Computed values

Ti(0001) on YVO4(100) (zircon structure) by r2SCAN+rVV10 (remark: this method failed its lab check) -> work of separation 2.65 J/m², work of adhesion (at most twice the metal's surface energy) 2.65 J/m², contact angle 84 degrees
RuAl(110)/VB(101) stack by r2SCAN+rVV10 -> work of separation 4.26 J/m², work of adhesion (at most twice the metal's surface energy) 4.26 J/m², contact angle 55 degrees, spacing 1.75 Å
ZrTe3(001) [P21/m] on a ScAlO3(100) [Pnma] substrate by r2SCAN+rVV10 (remark: this method failed a lab check: work of separation) -> work of separation 0.47 J/m²
La(0001) [P63/mmc] on a Mo5Si3(110) [I4/mcm] substrate by r2SCAN+rVV10 -> work of separation 3.07 J/m², shortest distance across 2.83 Å, contact potential -1.17 eV
SrHfO3(001) [Pnma] on a Ga2AsP(100) [P-4m2] [zincblende (110)] substrate by r2SCAN+rVV10 -> work of separation 1.29 J/m², shortest distance across 1.92 Å, interface dipole -1.22 eV
Sb(0001) on ReB2(11−20) (rhenium diboride structure) by r2SCAN+rVV10 -> work of separation 1.90 J/m², spacing 2.27 Å
Ba(110)/C-terminated MoC(0001) stack by r2SCAN+rVV10 -> work of separation 3.29 J/m², work of adhesion (at most twice the metal's surface energy) 0.80 J/m², contact angle 0 degrees, spacing 2.01 Å
Hf2S(0001) [P63/mmc] on a LaMg3(111) [Fm-3m] substrate by r2SCAN+rVV10 -> work of separation 2.47 J/m², shortest distance across 2.55 Å, contact potential 2.60 eV